Li4TaBiNb2O12 (R3); SevenNet-0 (machine-learned potential) (remark: doubtful: the cell and its end members may not have kept one structure); excess enthalpy over a mechanical mixture of R3 Li2TaNbO6 and R3 Li2BiNbO6: 3.006 meV per atom